Within harmonic transition-state theory on RPBE//rev-vdW-DF2, HCOOH* → HCOO* + H* on Ir(111) precovered with 2.9 CH2CHCH2/nm² (supercell area of 1.03 nm²) (remark: any barrier to entering the layer is left out) is found to have a log10(reaction probability per collision from the gas) at 300 °C, site blocking by the layer ignored of -7.8. the formation of CHOH* and O* from HCOOH* on the Ru(10-15) slab with Cp preadsorbed at a surface density of 1.8 nm⁻² (supercell area of 1.69 nm²) was studied in harmonic transition-state theory on RPBE//rev-vdW-DF2 (remark: any barrier to entering the layer is left out), where its log10(reaction probability per collision from the gas) at 300 °C, site blocking by the layer ignored equals -8.4.